rhombohedral MgAg3Ga3 in #166
functional: DFT (PBEsol)
formation energy: 0.0 eV per atom

Nb4W5Mo in P4/mmm, (110) surface, 9.0 Å film
functional: DFT (PBEsol)
work function: 4.7 eV

cubic WO3
functional: hybrid DFT (HSE06)
theoretical band gap: 1.7 eV
experimental value: WO3 (P21/c): band gap = 2.6 eV (bulk)

tetragonal TaNbCo3Al3 in #99
functional: DFT (PBEsol)
density of states within about 0.4 eV of the Fermi level: 0.827 states/eV per atom

orthorhombic Ti5GeSi2 in #69, neutral germanium antisite on the titanium site (Ge_Ti) (14-fold site), periodic cell with 32 atoms
functional: DFT (r2SCAN)
mean outward shift of the defect site's first shell of neighbours: 0.019 Å
largest shift of a host atom: 0.190 Å

orthorhombic V6W5Mo(001) surface in #71, 19.3 Å thick
functional: DFT (r2SCAN)
surface energy: 3.1 J/m²

rhombohedral Y8CTe3S3 in #166
functional: r2SCAN+SOC
density of states within about 0.4 eV of the Fermi level: 0.421 states/eV per atom

MgCd4O5 in I4/mmm, (110) surface, 4.6 Å film
functional: r2SCAN+D4
ionization energy: 4.7 eV